Simulation summary

## NaO2Cl (space group Cmcm, #63)
PBEsol results
directionally averaged hole effective mass (harmonic mean): 2.182 m₀
shear modulus (VRH average): 9.15 GPa
Young's modulus E in the Hill approximation: 23.77 GPa
Poisson's ratio (Hill): 0.300
polycrystalline longitudinal sound velocity: 3.584 km/s

## NaCuHgSiS4 (space group I-4, #82)
PBEsol results
directionally averaged hole effective mass (harmonic mean): 1.499 m₀

## HfSi3C4 (space group R3m, #160)
PBEsol results
directionally averaged hole effective mass (harmonic mean): 0.679 m₀

## GeSbS3 (space group R-3)
rVV10 results
directionally averaged hole effective mass (harmonic mean): 0.400 m₀

## In2Ga2TeS5 (space group Cm)
PBEsol+D3(BJ) results
directionally averaged hole effective mass (harmonic mean): 0.495 m₀

## Na2SnGeCl6 (space group R3, #146)
PBEsol results
remark: doubtful
directionally averaged hole effective mass (harmonic mean): 0.799 m₀

## CsNa2Sb (space group Fm-3m, #225)
SCAN results
directionally averaged hole effective mass (harmonic mean): 0.277 m₀

## W2Mo2S7Se (space group P3m1)
LDA results
directionally averaged hole effective mass (harmonic mean): 0.982 m₀

## SrScInO4 (space group Cmc21, #36)
r2SCAN+D3(BJ)-ATM results
remark: doubtful
directionally averaged hole effective mass (harmonic mean): 2.361 m₀

## Fr2CuAgTiTe4 (space group C222)
mBEEF results
directionally averaged hole effective mass (harmonic mean): 0.628 m₀

## BaSrCdP2 (space group Cmc21, #36)
mBEEF results
directionally averaged hole effective mass (harmonic mean): 0.421 m₀

## MgHgZn2S4 (space group R3m, #160)
PBEsol results
directionally averaged hole effective mass (harmonic mean): 0.449 m₀
shear modulus (VRH average): 22.64 GPa
Young's modulus E in the Hill approximation: 60.98 GPa
C11: 97.88 GPa
C12: 51.78 GPa

## Y4ScAlN6 (space group C2/m, #12)
PBEsol results
remark: doubtful: the gap is so narrow that the bands may be inverted
directionally averaged hole effective mass (harmonic mean): 0.406 m₀

## BaO3 (space group Aea2, #41)
mBJ results
directionally averaged hole effective mass (harmonic mean): 3.247 m₀

## InGa2Al2Sb5 (space group I-4m2, #119)
vdW-DF-C09 results
remark: doubtful: the gap is so narrow that the bands may be inverted
directionally averaged hole effective mass (harmonic mean): 0.063 m₀

## Ba2MgSeO6 (space group Fm-3m)
PBEsol+SOC results
remark: doubtful
directionally averaged hole effective mass (harmonic mean): 1.337 m₀

## Cd5ZnSe2Te4 (space group P3m1, #156)
vdW-DF-C09 results
directionally averaged hole effective mass (harmonic mean): 0.152 m₀

## Hg3SbI3 (space group Pm, #6)
PBEsol+D3(BJ) results
directionally averaged hole effective mass (harmonic mean): 0.070 m₀

## Ga2BP3 (space group Cmc21, #36)
PBEsol results
directionally averaged hole effective mass (harmonic mean): 0.295 m₀
shear modulus (VRH average): 72.79 GPa
Young's modulus E in the Hill approximation: 177.8 GPa
ω_max(Γ) of the simulation cell: 702.8 cm^-1
formation energy referenced to the P63mc phases of GaP and BP: 78.63 meV per atom
Poisson's ratio (Hill): 0.222

## Cs2AuCl (space group Cmcm, #63)
r2SCAN results
directionally averaged hole effective mass (harmonic mean): 0.521 m₀

## ScInN2 (space group P-4m2)
PBEsol results
directionally averaged hole effective mass (harmonic mean): 1.098 m₀
shear modulus (VRH average): 44.05 GPa
Young's modulus E in the Hill approximation: 119.7 GPa
C11: 232.5 GPa
C12: 76.47 GPa

## CaZnMo2O8 (space group I-4, #82)
LDA results
remark: doubtful
directionally averaged hole effective mass (harmonic mean): 2.023 m₀

## Ca4BiSe2I (space group I4/mmm, #139)
r2SCAN results
remark: doubtful
directionally averaged hole effective mass (harmonic mean): 0.479 m₀

## Na2YBiTe4 (space group P2/m, #10)
r2SCAN+D3(BJ)-ATM results
directionally averaged hole effective mass (harmonic mean): 0.379 m₀